Computed values

With HSE06, we obtain for Ni3PtSb4Ti3 (space group #8) a calculated band gap of 0.67 eV.

With HISS, we obtain for C10H24N2NiO6 (space group #5) (at 2 GPa) a calculated band gap of 6.61 eV.